cubic CoSc [Pm-3m], Al-on-Co substitution, site fraction 1/16
functional: r²SCAN
energy of substitution: -0.5 eV

tetragonal Fe4ScP2 (100) [P42/mnm], 10.2 Å thick layer
functional: HISS
magnetization M: 1.5 Bohr magnetons per atom

orthorhombic ordered LaP0.2As0.8 (010) [Immm], 9.1 Å thick layer
functional: GGA-PBEsol
workfunction: 3.7 eV

cubic Cd3BeS4 [P-43m], Bi-on-S substitution, site fraction 1/16
functional: r2SCAN+D3(BJ)-ATM
M_tot per cell: 1 Bohr magnetons
largest on-site spin moment: 0.198 Bohr magnetons

orthorhombic Pd3Sr2P3 [Immm]
functional: PET-OMat-S (machine-learned potential)
enthalpy of formation: -0.9 eV/atom

rhombohedral ScLu2YO6 [R3], P-on-O substitution (site 1 of 2), site fraction 1/24
functional: HSE
calculated largest gap near E_F: 2.555 eV
calculated E_gap (HOMO-LUMO): 1.572 eV
M_tot per cell: 1 Bohr magnetons
largest on-site spin moment: 0.456 Bohr magnetons

WMoS3Se [Cm], sheet, 3 layers
functional: rVV10
remark: doubtful
VBM depth below vacuum: 5.8 eV

rhombohedral Sc2Te3 (0001) [R-3c], 9.9 Å thick layer
functional: HSE
surface energy γ: 0.0 J/m^2

monoclinic ordered Hf0.6Ti0.4S2 [C2/m]
functional: rVV10
mean atomic volume: 21 Å³ per atom

monoclinic ZrIn2Se3 [P21/m], sheet, thickness of 2 layers
functional: rVV10
VBM depth below vacuum: 4.1 eV

rhombohedral Pb2HgSr4 [R-3m], Sc-on-Sr substitution (7-fold site), site fraction 1/16
functional: r²SCAN
remark: doubtful: the moment doesn't fit the electron count, so bands are partly filled on this k-mesh
M_tot per cell: 0.556 Bohr magnetons
largest on-site spin moment: 0.146 Bohr magnetons

CaRuSn [P4/nmm]
functional: r2SCAN+rVV10
remark: doubtful: it includes the strain energy of another functional's geometry
enthalpy of formation: -0.4 eV/atom

PdZnF6 [R-3], (11-20) surface, 7.5 Å film
functional: WC
electron affinity: 8.2 eV

MoPt2Ag [P4/mmm], (110) surface, 5.9 Å film
functional: HISS+SOC
calculated bandgap: 0.0 eV

Rb3TaSe2Po2 [Fmm2], (110) surface, 8.5 Å film
functional: HSE
electron affinity: 2.8 eV

monoclinic GaAu2Mg3Ca2 [Cm], neutral Au vacancy (next to 3 Ca, 1 Ga and 5 Mg), cell size N_atoms = 48
functional: GGA-PBEsol
electronic density of states near the Fermi level (within about 0.4 eV): 0.496 states/eV per atom